DFT results

AlBiO$_{3}$ (#19), non-spin-polarized / r2SCAN / volume: 15.0 Å³ per atom
GaBiO$_{3}$ (#144) / r2SCAN / volume: 12.6 Å³ per atom
Al$_{3}$RuCr (#99) / r2SCAN / volume: 13.9 Å³ per atom
Mo$_{2}$NiN$_{3}$ (#194) / r2SCAN / volume: 9.7 Å³ per atom